Computed values

1. BaSeS3 (space group Pnma): r2SCAN+rVV10 (remark: without LO-TO splitting) highest Γ-point phonon frequency 388 cm^-1
2. In₂Se₃ (space group P-3m1), p-type transport: HSE06 with spin–orbit coupling S (300 K, doping 1e+18 cm⁻³) 678 μV K⁻¹, S (300 K, doping 1e+19 cm⁻³) 480 μV K⁻¹, S (300 K, doping 1e+20 cm⁻³) 284 μV K⁻¹, S (300 K, doping 1e+21 cm⁻³) 100 μV K⁻¹
3. Zn3Ti2O7 (space group Cmc21): r²SCAN NLO coefficient d_powder 8.67 pm/V, maximum SHG coefficient d for parallel pump and harmonic polarizations 14.2 pm/V, Miller's delta 0.081 pm/V
4. LiTiO₅As (space group Pnma): r²SCAN energy above the hull (EAH) 0.0 meV atom⁻¹, E_coh 5.26 eV atom⁻¹, ρ 3.78 g cm⁻³
5. Ag2ZnNiF6 (space group P-1): r2SCAN+U and HSE06 ε(0) 8.6
6. VCu₃Te₂S₂ (space group Cmm2), p-type transport: r2SCAN with spin–orbit coupling (remark: The undoped crystal's own electrons and holes change the coefficient by 10 μV/K or more up to 10¹⁸ per cm³ at 600 K and up to 10¹⁹ at 900 K, and the second set's often at heavier doping and lower temperature too. Those values hang on the gap, and on giving electrons and holes the same relaxation time. r2SCAN usually makes a gap too narrow) maximum PF/τ at 300 K 6.0 ×10¹⁰ W/(m K² s), maximum PF/τ at 600 K 20 ×10¹⁰ W/(m K² s), maximum PF/τ at 900 K 36 ×10¹⁰ W/(m K² s)
7. Ti₂Mn₂CoS₈ (space group C2/m), at 300 kelvin: r²SCAN median group velocity vg of the heat carriers in the direction of maximum thermal conductivity 2.4 km s⁻¹, median relaxation time of heat-carrying phonons along the highest-κ direction 4.4 ps
8. fresnoite-type TiBa₂Ge₂O₈ (space group P4bm): r²SCAN (remark: signs depend on the cell's orientation) electronic contribution to the electro-optic coefficient r51 1.23 pm/V, electronic contribution to the electro-optic coefficient r13 1.19 pm/V, electronic contribution to the electro-optic coefficient r33 -0.54 pm/V
9. V₅La₄Si₄O₂₂ (space group P-1): r2SCAN+U and HSE06 frequency ω of the strongest infrared-active mode 405 cm^-1, intensity of the strongest IR band 2334 km/mol, ΣI_IR 38806 km/mol, largest ωLO among the polar modes 1179 cm^-1
10. anti-Ruddlesden–Popper Ca₄As₂O: r²SCAN largest ωLO among the polar modes 471 cm^-1
11. D022 Al₃Ta (space group I4/mmm): r²SCAN thermal pressure coefficient along the a axis at 300 K 3.4 MPa/K, thermal pressure coefficient along the b axis at 300 K 3.4 MPa/K, compressive thermal stress along c per unit temperature rise in a fixed cell at 300 K 4.0 MPa/K
12. CaCrO₅As (space group C2/c): r2SCAN+U and HSE06 ε_inf 3.66, ionic contribution to the dielectric constant 6.99, refractive index n 1.91, birefringence δ 0.155, normal-incidence reflectivity from ε∞ 0.098, electronic dipole polarizability 10.7 Å³ per formula unit